Calculated properties

crystal & symmetry & case & functional & surface energy [J/m2] \\
\hline
Cd$_{3}$Hg$_{2}$S$_{4}$Se & R3m, rhombohedral & (11$\bar{2}$0) surface plane, 4.2 Å thin film & PBE & 0.19 \\